K in Im-3m / PBE+D4 / density of states within about 0.2 eV of the Fermi energy: 0.733 states/eV per atom / Fermi-surface average of vF: 8.373 10⁵ m/s / ħω_p (directional average): 4.247 eV / direction-averaged resistivity scaling figure of merit (ρ0λ): 21.61 10⁻¹⁶ Ω m² [lab value: plasma energy = 3.84 eV (300 K, extrapolated from infrared, Drude fit from infrared)]
VTaCO in P-6m2, on the lattice of VTaCN / DFT (PBEsol) / density of states within about 0.2 eV of the Fermi energy: 0.658 states/eV per atom / Fermi-surface average of vF: 3.142 10⁵ m/s / largest local magnetic moment (spin contribution): 0.000 μ_B